Computed values

| compound | space group | system | functional | result |
|---|---|---|---|---|
| orthorhombic Sr₂(AsO₄)Cl | Cmce, no. 64 | - | DFT-HSE06 | least vertical distance from the electrons' band to the next, near its edge, in HSE06, up to 5 eV 1.40 eV |
| rhombohedral Fe₆Ga | R-3m, no. 166 | (10-14) slab | DFT-r2SCAN | surface energy 2.32 J/m² |
| orthorhombic MgRuRhIrGeSi | Pnma, no. 62 | - | DFT-r2SCAN | volume 14.3 Å³ per atom |
| cubic Ga₄GeAs₃ | P-43m, no. 215 | - | DFT-r2SCAN | net magnetic moment 0.00 μB per atom |